Simulation summary

Q: What does GW (G₀W₀@HSE06) give for Tl2GeCl6 (Fm-3m) (start: HSE06)?
A: The calculated band gap Eg is 4.25 eV.